Calculated properties

C6H6 adsorbed on N/Ti-terminated TiN(100), 1.34 nm² cell; RPBE//rev-vdW-DF2 (remark: not checked against measurements); coverage-averaged adsorption energy at 0.7/nm², per adsorbate, negative when stable: 0.36 eV; coverage-averaged adsorption energy at 1.5/nm², per adsorbate, negative when stable: 0.40 eV; coverage-averaged adsorption energy at 2.2/nm², per adsorbate, negative when stable: 0.46 eV; coverage-averaged adsorption energy at 3.0/nm², per adsorbate, negative when stable: 0.39 eV; coverage-averaged adsorption energy at 4.5/nm², per adsorbate, negative when stable: 0.42 eV
O-deficient site (V_O) with 2 H added, close to the a-HfO2/a-InGa3Zn2O8 interface, 1.0 Å into the amorphous HfO2 from interface 1; HSE06 (remark: one site in one model; one charge is only metastable; the passivant doesn't stay bonded at the defect; includes a wider rearrangement of the stack; this method missed its lab check); Fermi level above the amorphous InGa3Zn2O8 VBM at which charge states +4 and +3 have equal formation energy: 5.36 eV; Fermi level above the amorphous InGa3Zn2O8 VBM at which charge states +4 and +2 have equal formation energy: 3.11 eV